DFT results

[r2SCAN+rVV10] tetragonal (P42/nmc) HfO2 with Lu on 12.5% of the cation sites and compensating vacancies on 3.12% of the O sites, stress-free, one quasi-random Hf28Lu4O62 cell (remark: the tetragonal cell is distorted, and is tetragonal only on average): effective coordination number of lutetium = 7.4, mean interatomic distance from Lu to its bonded neighbors = 2.278 Å, effective coordination number of hafnium = 6.8, mean interatomic distance from Hf to its bonded neighbors = 2.141 Å, effective coordination number of oxygen = 3.5, mean interatomic distance from O to its bonded neighbors = 2.156 Å
[r2SCAN+rVV10] polar orthorhombic HfO2 (space group Pca2_1) with 12.5% of the cations replaced by Lu and 12.5% by Ta, fully relaxed, single Hf24Lu4Ta4O64 SQS: effective coordination number of lutetium = 6.7, mean interatomic distance from Lu to its bonded neighbors = 2.222 Å, effective coordination number of hafnium = 6.7, mean interatomic distance from Hf to its bonded neighbors = 2.131 Å, effective coordination number of tantalum = 6.5, mean interatomic distance from Ta to its bonded neighbors = 2.041 Å
[r2SCAN+rVV10] antipolar orthorhombic (Pbca) Hf0.5Zr0.5O2 with Lu on 12.5% of the cation sites and compensating vacancies on 3.12% of the O sites, stress-free, one quasi-random Hf14Zr14Lu4O62 cell: effective coordination number of lutetium = 6.6, mean interatomic distance from Lu to its bonded neighbors = 2.235 Å, effective coordination number of hafnium = 6.7, mean interatomic distance from Hf to its bonded neighbors = 2.128 Å, effective coordination number of zirconium = 6.6, mean interatomic distance from Zr to its bonded neighbors = 2.140 Å
[r2SCAN+rVV10] monoclinic P21/c Hf0.5Zr0.5O2 with 6.25% cation-site Lu doping and 1.56% of O sites vacant for charge compensation, fully relaxed, single Hf15Zr15Lu2O63 SQS: effective coordination number of lutetium = 6.3, mean interatomic distance from Lu to its bonded neighbors = 2.202 Å, effective coordination number of hafnium = 6.7, mean interatomic distance from Hf to its bonded neighbors = 2.126 Å, effective coordination number of zirconium = 6.6, mean interatomic distance from Zr to its bonded neighbors = 2.139 Å
[r2SCAN+rVV10] ZrO2:Lu (Pca2₁, 18.8% cation-site substitution, 4.69% of O sites vacant for charge balance), fully relaxed, single Zr26Lu6O61 SQS (remark: the polar phase is strongly distorted): effective coordination number of lutetium = 6.7, mean interatomic distance from Lu to its bonded neighbors = 2.258 Å, effective coordination number of zirconium = 6.5, mean interatomic distance from Zr to its bonded neighbors = 2.137 Å, effective coordination number of oxygen = 3.4, mean interatomic distance from O to its bonded neighbors = 2.155 Å
[r2SCAN+rVV10] HfO2 with the monoclinic P21/c structure and dual cation substitution by Lu (3.12%) and Nb (3.12%), fully relaxed, single Hf30LuNbO64 SQS: effective coordination number of lutetium = 6.8, mean interatomic distance from Lu to its bonded neighbors = 2.216 Å, effective coordination number of hafnium = 6.7, mean interatomic distance from Hf to its bonded neighbors = 2.126 Å, effective coordination number of niobium = 6.5, mean interatomic distance from Nb to its bonded neighbors = 2.042 Å
[r2SCAN+rVV10] Hf0.5Zr0.5O2:Lu (Pca2₁, 6.25% cation-site substitution, 1.56% of O sites vacant for charge balance), (111) growth plane, -2% biaxial strain, disorder represented by a single quasi-random Hf15Zr15Lu2O63 supercell: effective coordination number of lutetium = 6.4, mean interatomic distance from Lu to its bonded neighbors = 2.201 Å, effective coordination number of hafnium = 6.7, mean interatomic distance from Hf to its bonded neighbors = 2.117 Å, effective coordination number of zirconium = 6.7, mean interatomic distance from Zr to its bonded neighbors = 2.129 Å
[r2SCAN+rVV10] HfO2 with the monoclinic P21/c structure and dual cation substitution by Lu (6.25%) and Ta (6.25%), fully relaxed, single Hf28Lu2Ta2O64 SQS: effective coordination number of lutetium = 6.7, mean interatomic distance from Lu to its bonded neighbors = 2.214 Å, effective coordination number of hafnium = 6.7, mean interatomic distance from Hf to its bonded neighbors = 2.126 Å, effective coordination number of tantalum = 6.6, mean interatomic distance from Ta to its bonded neighbors = 2.044 Å
[r2SCAN+rVV10] Lu-doped, O-deficient tetragonal Hf0.5Zr0.5O2 (P42/nmc) with Lu on 18.8% of cation sites and compensating vacancies on 4.69% of O sites, fully relaxed, single Hf13Zr13Lu6O61 SQS (remark: nearer to cubic than to tetragonal): effective coordination number of lutetium = 7.5, mean interatomic distance from Lu to its bonded neighbors = 2.279 Å, effective coordination number of hafnium = 6.7, mean interatomic distance from Hf to its bonded neighbors = 2.138 Å, effective coordination number of zirconium = 6.9, mean interatomic distance from Zr to its bonded neighbors = 2.161 Å